Computed values

- Ga2Al6N6AsP (Cm), +2% uniaxial strain along [100]: DFT (PBEsol) E_strained − E_unstrained 3.948 meV atom⁻¹, axial stress under uniaxial loading (tensile positive) 4.985 GPa
- Ti (P6/mmm), +0.5% uniaxial strain along [0001]: GFN1-xTB (tight binding) E_strained − E_unstrained 0.481 meV atom⁻¹, axial stress under uniaxial loading (tensile positive) 1.029 GPa
- TiAu4 (I4/m), -1% biaxial strain in the (001) plane: hybrid DFT (HSE06) E_strained − E_unstrained 0.563 meV atom⁻¹, mean biaxial stress (tension positive) -0.454 GPa
- TaNbB3 (Amm2), +1.5% uniaxial strain along [010], other dimensions held: MACE-MPA-0 (machine-learned potential) E_strained − E_unstrained 2.941 meV atom⁻¹, axial stress under uniaxial loading (tensile positive) 6.086 GPa
- tetragonal ordered Zn2S0.5Se0.5Po (I-42m), [110] axis strained uniaxially by +1%: DFT (PBEsol) E_strained − E_unstrained 0.458 meV atom⁻¹, axial stress under uniaxial loading (tensile positive) 0.651 GPa
- monoclinic PdLa4O7 (C2/m), uniaxial [001] strain of +1%, laterally clamped: PET-OMAD-S (machine-learned potential) E_strained − E_unstrained 0.843 meV atom⁻¹, axial stress under uniaxial loading (tensile positive) 1.589 GPa
- orthorhombic ordered Hf1.5Ti0.5N (Amm2), -1% (001) biaxial strain: PET-OMAD-S (machine-learned potential) E_strained − E_unstrained 3.275 meV atom⁻¹, mean biaxial stress (tension positive) -3.621 GPa
- trigonal Li2TeCl6 (P-31m), [1-100] axis strained uniaxially by +3%: SevenNet-l3i5+D3(BJ) (machine-learned potential) E_strained − E_unstrained 2.466 meV atom⁻¹, axial stress under uniaxial loading (tensile positive) 1.085 GPa
- FeCoNi2 (I4/mmm), +2.4% biaxial strain in the (001) plane, other dimensions held: PET-OMat-S (machine-learned potential) E_strained − E_unstrained 15.74 meV atom⁻¹, mean biaxial stress (tension positive) 9.135 GPa
- SnGe2C3Si2 (P1), -1.2% biaxial strain in the (001) plane: PET-OMat-S (machine-learned potential) E_strained − E_unstrained 3.174 meV atom⁻¹, mean biaxial stress (tension positive) -2.987 GPa
- tetragonal BaF2 (P4/nmm), [110] axis strained uniaxially by -1.5%: PET-OMat-S (machine-learned potential) E_strained − E_unstrained 0.433 meV atom⁻¹, axial stress under uniaxial loading (tensile positive) -0.487 GPa
- orthorhombic HfTe5 (Cmcm), uniaxial [001] strain of +3%, laterally clamped: r2SCAN+D3(BJ) (remark: doubtful) E_strained − E_unstrained 5.990 meV atom⁻¹
- tetragonal ordered MgSe0.5S0.5 (P-4m2), uniaxial [100] strain of -3%, laterally clamped: DFT (PBEsol) E_strained − E_unstrained 5.792 meV atom⁻¹, axial stress under uniaxial loading (tensile positive) -2.558 GPa
- MgCd3Se3Te (Pmm2), +0.5% biaxial strain in the (001) plane: PET-OMAD-S (machine-learned potential) E_strained − E_unstrained 0.371 meV atom⁻¹, mean biaxial stress (tension positive) 0.515 GPa
- hexagonal ZrCuLa3S7 (P6_3), under biaxial strain of +2.4% in the (10-10) plane, other dimensions fixed: PET-MAD-S 1.6 (machine-learned potential) (remark: doubtful) E_strained − E_unstrained 9.757 meV atom⁻¹, mean biaxial stress (tension positive) 2.571 GPa
- orthorhombic Pb3Sn2Si3 (Amm2), -0.75% (001) biaxial strain: DFT (PBEsol) E_strained − E_unstrained 0.710 meV atom⁻¹, mean biaxial stress (tension positive) -0.484 GPa
- rhombohedral InZn3Y4 (R-3m), -2% (11-20) biaxial strain: SevenNet-l3i5 (machine-learned potential) E_strained − E_unstrained 5.889 meV atom⁻¹, mean biaxial stress (tension positive) -2.032 GPa
- orthorhombic ordered Sn2.5Si1.5Pb (Imm2), +1% (001) biaxial strain: MACE-MPA-0 (machine-learned potential) (remark: doubtful: it relaxed to a cell whose proportions differ from the given one's by over 8%) E_strained − E_unstrained 0.414 meV atom⁻¹, mean biaxial stress (tension positive) 0.206 GPa
- orthorhombic PdZrSi (Pnma), +1.5% (001) biaxial strain: r2SCAN+D3(BJ) E_strained − E_unstrained 7.266 meV atom⁻¹, mean biaxial stress (tension positive) 4.682 GPa
- hexagonal W3Se2Te4 (P-6m2), +2% (0001) biaxial strain: rev-vdW-DF2 E_strained − E_unstrained 9.892 meV atom⁻¹, mean biaxial stress (tension positive) 3.167 GPa
- tetragonal Cd2Pb3S5 (I4/mmm), -1.5% (100) biaxial strain: PET-OMat-S (machine-learned potential) E_strained − E_unstrained 3.558 meV atom⁻¹, mean biaxial stress (tension positive) -1.543 GPa
- monoclinic SnRhTe (P2_1/c), -1.5% (010) biaxial strain: MACE-MPA-0 (machine-learned potential) E_strained − E_unstrained 4.818 meV atom⁻¹, mean biaxial stress (tension positive) -2.295 GPa
- trigonal In2Ag2MgSr (P-3m1), under biaxial strain of +1% in the (0001) plane, other dimensions fixed: hybrid DFT (HSE06) (remark: doubtful) E_strained − E_unstrained 2.232 meV atom⁻¹
- orthorhombic Pb3HgSe2Te2 (Cmmm), +1.2% (010) biaxial strain: DFT (r2SCAN) (remark: doubtful) E_strained − E_unstrained 3.494 meV atom⁻¹